DFT-r2SCAN predicts that Au on Ir's site in amorphous Ir45Ta55 (mean over sites) (remark: this method missed its lab check; a learned potential made the glass; only 2 sites gave a value; sites were chosen for an easy hop of the host's atom) has an excess activation energy of vacancy-mediated hopping over Ir's own (hop barrier difference less vacancy binding) of -0.41 eV.